| Compound | Case | Functional | Remark | E − E(AbbA BaC) [meV per unit cell] | Interlayer spacing d (between the facing atomic planes) [Å] | Electrostatic potential offset between vacuum plateaus (top minus bottom) [mV] |
|---|---|---|---|---|---|---|
| a bilayer of SnSSe (Se-Sn-S from the bottom) on GaSe with its upper layer shifted 1/6 of the cell's long diagonal from AbbA AcB stacking | sites lettered from the bottom, anions in capitals, strained to a common lattice, AbbA BaC is at 1/3 | r2SCAN+rVV10 | not checked against measurements | 43.85 | 3.629 | -339.7 |